According to HSE06, Na3LiWO5 (P-1, No. 2) has a computed largest eigenvalue gap in the neighborhood of the Fermi level of 5.140 eV and a computed energy gap between occupied and unoccupied states of 5.140 eV.
At the HSE06 level, MgTiTa2O8 (C2, No. 5) shows a computed largest eigenvalue gap in the neighborhood of the Fermi level of 4.617 eV and a computed energy gap between occupied and unoccupied states of 4.617 eV.
According to BEEF-vdW, Ge substituting for P (site 2 of 2) in Al3PSb2 (P3m1) (1 in 8) has a computed largest eigenvalue gap in the neighborhood of the Fermi level of 0.375 eV and a computed energy gap between occupied and unoccupied states of 0.000 eV.
According to r2SCAN, a substitutional Pt impurity at the Li site (site 1 of 2) in Li2MgMnF6 (R3, No. 146) (1 of 8 replaced) has a computed largest eigenvalue gap in the neighborhood of the Fermi level of 1.213 eV and a computed energy gap between occupied and unoccupied states of 0.000 eV.